First-principles data

alpha-quartz SiO₂, C_Si-Hf_Si, charge +1, spin 1/2, about C1 symmetry, nucleus: Si with 4 O at 1.60 to 1.62 Å, 3.38 Å from the atom with the most spin | PBEsol on HSE06 geometries | ∫(ρ↑ − ρ↓) dV over the atom's Voronoi cell: 0.000 electrons
monoclinic HfO₂, N_O-Y_Hf, charge -1, spin 1/2, on the O site with 4 Hf at a mean 2.20 Å, about C1 symmetry, nucleus: Hf with 6 O at 2.06 to 2.24 Å and 1 N at 2.22 Å, 2.22 Å from the atom with the most spin | r2SCAN on HSE06 geometries (remark: this charge is never the stable one) | ∫(ρ↑ − ρ↓) dV over the atom's Voronoi cell: -0.008 electrons